DFT results

| Formula | Space group | System | Functional | Result |
|---|---|---|---|---|
| ZnBe₃Se₄ (310) | #215 | outermost layer Zn (out of ZnBeSe₂), subsurface Se (out of Be₂Se₂), ZnBeSe (out of ZnBeSe₂), BeSe₂ (out of Be₂Se₂) and ZnBeSe₂ and, on the other side, outermost layer Be (out of Be₂Se₂), subsurface Se (out of ZnBeSe₂), Be₂Se (out of Be₂Se₂), BeSe₂ (out of ZnBeSe₂) and Be₂Se₂ | r²SCAN | surface energy γ̄ (mean of top and bottom surfaces) 0.75 J m-2; energy of the lowest unoccupied surface state below the CBM 0.36 eV; mean tensile surface stress τ (in-plane average) -0.2 N/m |
| tetragonal TiSnO₃ (100) | - | outermost layer SnO, subsurface TiO₂, from the bulk band edges | r²SCAN | electron affinity (EA) 3.44 eV |